W (tungsten) (Im-3m), solute Mo on the (110) surface, Mo embedded in the topmost layer midway between steps, replacing one W, Mo–Mo spacing 8.2 Å parallel to the steps, which run along [1-11] between 11.6 Å terraces on non-reconstructed vicinal (5 4 -1); PBEsol; magnetic moment on the Mo atom: 0.0 μB